gas-phase ligand-exchange reaction Co(acac)2 + SiCl₄ → Co(acac)Cl + SiCl₃OC(CH₃)(CHC(CH₃)(O)), acac: acetylacetonate; PBE0-D3(BJ)//ωB97X-D3(BJ) (remark: not checked against measurements); transition-state enthalpy at 298 K (relative to the separated reactants, quartet path, step 2 of 2): 7.8 kJ/mol